TiVMoRuN2 (C2)
functional: TPSS
calculated E_g: 0.00 eV

CdZnSeTe (I212121), at 4 GPa
functional: HSE06
calculated E_g: 1.76 eV

orthorhombic BaZnAgSnGe (No. 44)
functional: HSEsol
calculated E_g: 0.00 eV

FeN (I4/mmm)
functional: HSE03
calculated E_g: 0.00 eV

tetragonal Ca3Ru2Au (No. 123)
functional: LDA+SOC
calculated E_g: 0.00 eV

trigonal SrLaAg2Ge2 (No. 164)
functional: MS-PBEl
calculated E_g: 0.00 eV

trigonal KYSe2 (No. 164)
functional: M06
calculated E_g: 3.69 eV

monoclinic In2Si2TeS5 (No. 8)
functional: HSE06+D3(BJ)
calculated E_g: 1.91 eV

Sr2ScO3Cl (P4/nmm), +3% uniaxial strain along [110], other dimensions held
functional: HSE06
calculated E_g: 5.39 eV

rhombohedral Ca2AuO2Br (No. 166)
functional: HSE06
calculated E_g: 4.13 eV

monoclinic Cd4Mg2Se5Te (No. 8)
functional: RS-DDH
calculated E_g: 2.18 eV

PtSiS (Pca21), at 10 GPa
functional: r2SCAN0
calculated E_g: 2.92 eV

tetragonal MgCdSi2P4 (No. 82), +2.4% (001) biaxial strain, out-of-plane dimension fixed
functional: PBEsol
calculated E_g: 1.30 eV

tetragonal MgHg2Zn2Se5 (No. 119)
functional: evGW@r2SCAN
calculated E_g: 1.53 eV

trigonal SrRh2P2 (No. 154)
functional: HSE06
calculated E_g: 0.45 eV

1T-SnSe2 (P-3m1), +1.12% shear strain between [11-20] and [0001]
functional: r2SCAN+D3(BJ)
calculated E_g: 0.91 eV
expt.: SnSe2 (P-3m1): band gap 1.0 eV (n-type)

trigonal Ta2VSiC4 (No. 156)
functional: SCAN
calculated E_g: 0.00 eV

rhombohedral ScSnSbTe4 (No. 160), under uniaxial strain of +1% in the [0001] direction
functional: optB88-vdW
calculated E_g: 0.49 eV

NaRuF6 (R-3), +1% biaxial strain in the (0001) plane, other dimensions held
functional: r2SCANh
calculated E_g: 3.25 eV

monoclinic LaY3TeSe3At4 (No. 8)
functional: optB86b-vdW
calculated E_g: 1.80 eV

As2Sb2S3Te3 (R-3m)
functional: r2SCAN+rVV10
calculated E_g: 0.00 eV

hexagonal Hf4AsGeN2 (No. 187)
functional: LDA
calculated E_g: 0.00 eV

orthorhombic ordered Sn0.5Si0.125Ge0.375 (No. 25), +4.5% [001]/[100] shear strain
functional: rev-vdW-DF2
calculated E_g: 0.00 eV

tetragonal ScCu2Si2 (No. 139)
functional: HISS
calculated E_g: 0.00 eV

rhombohedral BaPtZnIn (No. 160), uniaxial [0001] strain of +1.5%, laterally clamped
functional: r2SCAN
calculated E_g: 0.00 eV

monoclinic RbC2N2Br (No. 12), -2.25% (001) biaxial strain, out-of-plane dimension fixed
functional: HSE06
calculated E_g: 6.71 eV

cubic FeGaSi (No. 216)
functional: HSE06
calculated E_g: 0.00 eV

tetragonal Rb2SeBr4 (No. 139), -1% (110) biaxial strain
functional: DD-RSH-CAM
calculated E_g: 4.33 eV

orthorhombic Lu3C (No. 71)
functional: HISS
calculated E_g: 0.00 eV

orthorhombic YLu3Zr2P6 (No. 38), +1.5% (010) biaxial strain, out-of-plane dimension fixed
functional: r2SCAN
calculated E_g: 0.00 eV

cubic ordered Mg0.5Zn0.5Cu2 (No. 216)
functional: LDA
calculated E_g: 0.00 eV

AgInSe2O8 (C2/m)
functional: r2SCAN0
calculated E_g: 3.87 eV